First-principles data

DFT (r2SCAN) predicts that a rhombohedral Zr$_{4}$SrCN$_{4}$(10$\bar{1}$10) slab (R$\bar{3}$m) (remark: on (1 0 −1 10), N next to Sr, H to N) has a r2SCAN dissociative adsorption energy of NH$_{3}$ (adjacent fragments) of -1.35 eV.
DFT (r2SCAN) predicts that a tetragonal SrLi$_{4}$O(001) slab (P4/nmm) (remark: on the SrO side of (001), N next to Sr, H to O) has a r2SCAN dissociative adsorption energy of NH$_{3}$ (adjacent fragments) of -0.31 eV.
DFT (r2SCAN) predicts that a TiAl3-type Ga$_{3}$Hf(112) slab (remark: on (112), next to Ga and Hf) has a r2SCAN dissociative adsorption energy of NH$_{3}$ (adjacent fragments) of -0.86 eV.
DFT (r2SCAN) predicts that an orthorhombic MnZnO$_{2}$(010) slab (Pna2$_{1}$) (remark: on (010), N next to Mn, H to O) has a r2SCAN dissociative adsorption energy of NH$_{3}$ (adjacent fragments) of -0.11 eV.
DFT (r2SCAN) gives the (20-1) surface of Pr2TbTaN4 (C2/c) (remark: on (20−1), N next to Pr, H to N) a r2SCAN dissociative adsorption energy of NH$_{3}$ (adjacent fragments) of -1.22 eV.
DFT (r2SCAN) predicts that a tetragonal La$_{5}$NSe$_{4}$(001) slab (I4/m) (remark: on (001), N next to La, H to N) has a r2SCAN dissociative adsorption energy of NH$_{3}$ (adjacent fragments) of -1.34 eV.
DFT (r2SCAN) gives a trigonal Ta$_{6}$Zr$_{3}$C$_{8}$(11$\bar{2}$2) slab (P$\bar{3}$1m) (remark: on (11−22), N next to Zr, H to C) a r2SCAN dissociative adsorption energy of NH$_{3}$ (adjacent fragments) of -0.43 eV.
DFT (r2SCAN) predicts that a tetragonal Ni$_{14}$TiSi(101) slab (P4/mmm) (remark: on the TiNi7 side of (101), N next to Ti, H to Ni) has a r2SCAN dissociative adsorption energy of NH$_{3}$ (adjacent fragments) of -1.51 eV.
DFT (r2SCAN) predicts that a tetragonal Ba$_{4}$GeSi(101) slab (P4/mmm) (remark: on (101), N next to Ba, H to Si) has a r2SCAN dissociative adsorption energy of NH$_{3}$ (adjacent fragments) of -1.05 eV.
DFT (r2SCAN) predicts that the (010) surface of orthorhombic ZnSnN2 (Pna21) (remark: on (010), N next to Sn, H to N) has a r2SCAN dissociative adsorption energy of NH$_{3}$ (adjacent fragments) of -2.28 eV.
DFT (r2SCAN) predicts that the (001) surface of Hf5TiC6 (P4/mmm) (remark: on the first side of (001), N next to Hf, H to C) has a r2SCAN dissociative adsorption energy of NH$_{3}$ (adjacent fragments) of -0.36 eV.
DFT (r2SCAN) gives a monoclinic Ga$_{13}$Cu$_{2}$Ni$_{4}$Co$_{18}$Fe$_{10}$Nb(001) slab (Pm) (remark: on the NbNi2Cu2Ga3 side of (001), N next to Cu and Nb, H to Cu, Nb and Ni) a r2SCAN dissociative adsorption energy of NH$_{3}$ (adjacent fragments) of -1.38 eV.
DFT (r2SCAN) predicts that a monoclinic SnBa$_{4}$Ge(100) slab (P2$_{1}$/m) (remark: on (100), N next to Ba, H to Ge) has a r2SCAN dissociative adsorption energy of NH$_{3}$ (adjacent fragments) of -1.24 eV.
DFT (r2SCAN) gives a (021)-oriented Zr3UC4 surface (#65) (remark: on (021), N next to U, H to C) a r2SCAN dissociative adsorption energy of NH$_{3}$ (adjacent fragments) of -0.87 eV.
DFT (r2SCAN) predicts that an orthorhombic ZnBa$_{3}$O(010) slab (Cmcm) (remark: on (010), N next to Ba, H to O) has a r2SCAN dissociative adsorption energy of NH$_{3}$ (adjacent fragments) of -0.30 eV.
DFT (r2SCAN) gives the (10-110) surface of Hf5C3N2 (R-3m) (remark: on (1 0 −1 10), N next to Hf, H to C) a r2SCAN dissociative adsorption energy of NH$_{3}$ (adjacent fragments) of -0.81 eV.
DFT (r2SCAN) gives a tetragonal Hg$_{3}$Ba$_{5}$O(100) slab (I4/mcm) (remark: on (100), next to Ba) a r2SCAN dissociative adsorption energy of NH$_{3}$ (adjacent fragments) of -1.27 eV.
DFT (r2SCAN) gives a tetragonal Sn$_{3}$Ba$_{5}$O(100) slab (I4/mcm) (remark: on (100), N next to Ba, H to Sn) a r2SCAN dissociative adsorption energy of NH$_{3}$ (adjacent fragments) of -0.99 eV.